We ran vdW-DF2 on SiMeCl3 adsorbed on Ir(111), with a quarter layer of O in fcc hollows (2×2) (coverage 0.98 per nm², reacted: split into SiCH3Cl2 (on Ir and O) and Cl (on Ir), 1 Si-Cl bond opened) (remark: not checked against measurements; other products may be lower) and found that its reactive adsorption energy relative to the gas-phase molecule (negative = exothermic) is -1.22 eV. We ran rev-vdW-DF2//r2SCAN+rVV10 on SiH2I2 adsorbed on Si(100)-(2×1), with one F on each dimer atom (coverage 0.85 per nm², reacted: split into SiH2FI (with F from the surface, unbound) and I (on Si), 1 I-Si bond opened) (remark: not checked against measurements; other products may be lower) and found that its reactive adsorption energy relative to the gas-phase molecule (negative = exothermic) is -0.78 eV. When SiMe3(NHSiMe3) adsorbed on bare Pt(111) (coverage 0.94 per nm², reacted: split into Si2C5H16N (on Pt) and CH3 (on Pt), 1 Si-C bond opened) is calculated with vdW-DF2 (remark: the same calculation in r2SCAN+rVV10 missed its lab check; other products may be lower), the reactive adsorption energy relative to the gas-phase molecule (negative = exothermic) is -1.30 eV. We ran r2SCAN+rVV10 on PCl3 adsorbed on the hydroxylated (0001) surface of α-Al2O3, with 15.3 bridging OH groups per nm² (coverage 0.73 per nm², reacted: split into PCl2 (on O) and HCl (with H from the surface, unbound), 1 P-Cl bond opened) (remark: not checked against measurements; other products may be lower) and found that its reactive adsorption energy relative to the gas-phase molecule (negative = exothermic) is -1.07 eV. When GeCl4 on clean RuAl(110) (coverage 1.00 per nm², reacted: split into GeCl (on Ru) and 3 × Cl (on Al and Ru), 3 Ge-Cl bonds opened) is calculated with vdW-DF2 (remark: the same calculation in r2SCAN+rVV10 missed its lab check), the reactive adsorption energy relative to the gas-phase molecule (negative = exothermic) is -3.48 eV. We ran rev-vdW-DF2//r2SCAN+rVV10 on TiCl4 adsorbed on bare rutile SnO2(110) (coverage 0.78 per nm², reacted: split into TiCl3 (on O and Sn) and Cl (on Sn), 1 Ti-Cl bond opened) (remark: not checked against measurements; depends on the slab's thickness; other products may be lower) and found that its reactive adsorption energy relative to the gas-phase molecule (negative = exothermic) is -3.04 eV. We ran ωB97M-V//r2SCAN+rVV10 on HCOOH adsorbed on non-crystalline SiO2 after drying, with strained, exposed Si atoms and 1.4 free OH per square nanometre (coverage 0.69 per nm², reacted: split into CHO2 (on Si) and H (on O), 1 O-H bond opened) (remark: the same calculation in r2SCAN+rVV10 missed its lab check; one small patch, and a learned potential made the glass; the surface is metastable, as it has a lower form; other products may be lower) and found that its reactive adsorption energy relative to the gas-phase molecule (negative = exothermic) is -2.79 eV. We ran r2SCAN+rVV10 on SiMe3Cl adsorbed on aminated monoclinic HfO2(001), with 3.8 bridging NH2 and 3.8 bridging OH per nm² (coverage 0.95 per nm², reacted: split into SiC3H9 (on N) and Cl (on Hf), 1 Si-Cl bond opened) (remark: not checked against measurements; the surface is metastable, as it has a lower form; other products may be lower) and found that its reactive adsorption energy relative to the gas-phase molecule (negative = exothermic) is -1.07 eV. When SiCl2 adsorbed on Si0.5Ge0.5(100)-(2×1), with one H on each dimer atom (coverage 0.82 per nm², reacted: its Si on 1 Ge and 1 Si, inserted into a surface bond, and in the surface 1 Ge-Si bond opened) is calculated with r2SCAN+rVV10 (remark: not checked against measurements; one random arrangement of the alloy; other products may be lower), the reactive adsorption energy relative to the gas-phase molecule (negative = exothermic) is -2.22 eV. When SiH2Cl2 adsorbed on GaN(0001), with OH on three in four of the top Ga atoms and H2O on the rest (coverage 0.95 per nm², reacted: split into SiOH3Cl (with OH from the surface, unbound) and Cl (on Ga), 1 Si-Cl bond opened) is calculated with ωB97M-V//r2SCAN+rVV10 (remark: not checked against measurements; the slab has an unscreened polarization field; the surface is metastable, as it has a lower form; other products may be lower), the reactive adsorption energy relative to the gas-phase molecule (negative = exothermic) is -1.18 eV. When MeSO3H adsorbed on bare Co(0001) (coverage 1.19 per nm², reacted: split into CH3SO2 (on Co) and OH (on Co), 1 S-O bond opened) is calculated with rev-vdW-DF2 (remark: the same calculation in r2SCAN+rVV10 missed its lab check; other products may be lower), the reactive adsorption energy relative to the gas-phase molecule (negative = exothermic) is -2.25 eV. We ran HSE06-D3//r2SCAN+rVV10 on MeOH adsorbed on bare β-Si3N4(0001) (coverage 0.67 per nm², reacted: split into CH3O (on Si) and H (on N), 1 O-H bond opened) (remark: not checked against measurements; the surface is metastable, as it has a lower form) and found that its reactive adsorption energy relative to the gas-phase molecule (negative = exothermic) is -3.96 eV.